First-principles data

formula, space group, case, theory, remark, result
cyclo[CCHCH2CHCHCHCHCH] adsorbed on Al-terminated θ-CuAl2(001), -, -, r²SCAN+rVV10//rev-vdW-DF2, the same calculation in rev-vdW-DF2 missed its lab check, E_form using CH4 gas and H2 gas as references 9.86 eV
Rh (elemental rhodium), "Fm-3m, No. 225", migration of the S interstitial, r2SCAN, "not checked against measurements; the small cell strains the saddle, raising its energy", "Em (3D diffusion, without ZPE) 1.84 eV; zero-point-corrected energy barrier to three-dimensional migration 1.82 eV"
CClBr⁻ formation by electron attachment to gas-phase CClBrI with loss of a neutral iodine atom, -, -, CCSD(T)//ωB97X-D3(BJ), not checked against measurements, thermodynamic threshold energy at 0 K -0.16 eV
cleavage of the CF3S–H bond in gas-phase CF3SH, -, parent molecule: trifluoromethanethiol, ωB97M-V//ωB97X-D3(BJ), not checked against measurements, BDE at 0 K 3.86 eV
substitutional F on the O site in amorphous In-Ga-O (In:Ga = 3:1), -, "O site, original bond lengths 1.95 Å (Ga) and 2.14, 2.26, 2.45 Å (In)", DD-PBE0, a learned potential made the glass; not checked against measurements; one site in one model; includes a lasting rearrangement of the glass, E_CBM - E(−1/+1) -1.36 eV
monoclinic (P21/c) ZrO2 with Sc on 6.25% of the cation sites and F on 3.12% of the anion sites, -, "stress-free, one quasi-random Zr30Sc2O62F2 cell", r²SCAN+rVV10, not checked against measurements, energy above the polar orthorhombic phase (Pca2_1) -32.5 meV per formula unit
AlH3(N(CH3)3) adsorbed on Ru(0001) precovered with 13.8 Al per nm², -, slab cell with a surface area of 1.02 nm², RPBE//rev-vdW-DF2, the same calculation in rev-vdW-DF2 missed its lab check on clean surfaces; an adsorbed state may be short-lived; it may split as it lands, ΔΔE_ads vs. clean surface (positive = weaker binding) 2.93 eV
"H-covered Si(001)-2×1, with one As atom just under the site", -, "reaction H* + H* → H2(g) (recombinative desorption) at neighbouring atoms of two dimers in one row (Si-H and Si-H), 2.36 nm² cell", RPBE//r²SCAN+rVV10, not checked against measurements, "reaction energy with products at infinite separation 1.01 eV; reaction energy to the adsorbed products, before desorption 1.06 eV; energy needed to release the adsorbed product into the gas phase -0.05 eV"
vapor-phase conversion of Ru(CO)3 into RuH(OH)(CO)3 via H2O oxidative addition, -, -, CCSD(T)//ωB97X-D3(BJ), the same calculation in ωB97M-V missed its lab check on transition metals' reaction enthalpies, ΔrH(298 K) -116.0 kJ mol⁻¹
rock salt Al0.67Sc0.33N with P on 8.33% of the anion sites, -, "fully relaxed, single Al32Sc16P4N44 SQS", r2SCAN, not checked against measurements, cell parameter a 4.327 angstrom
SiH2SiH2 adsorbed on Si-terminated C49-TiSi2(021) (axes a < c < b), -, -, rev-vdW-DF2, -, "net QTAIM charge on the adsorbate -0.28 e; ΔWF on adsorption, 1.36 nm² per adsorbate -0.38 eV; upper end of the adsorbate's harmonic vibrational spectrum 2126 1/cm"
"In-Ga-Zn oxide (amorphous, 1:3:2 metal atomic ratio)", -, "O atom (bonded to 1 In, 1 Ga and 2 Zn; 3.39 Å from the defect) at an O vacancy holding one H (charge +1; as H on metal; the missing O was bonded to 2 Ga and 1 Zn; nearest metals Ga at 1.9 Å, Zn at 1.9 Å, Ga at 2.4 Å, Ga at 3.7 Å and Zn at 3.9 Å)", HSE06 on r²SCAN geometries, such values missed their lab check; a learned potential made the glass, nuclear quadrupole coupling constant C_Q of ¹⁷O -1.75 MHz